compound & symmetry & method & theoretical band gap [eV] \\
\hline
Hf5Sn2Se12 & C2/m, No. 12 & HSE06 & 1.43 \\
SrCaS2 & P4/mmm & HSEsol & 3.26 \\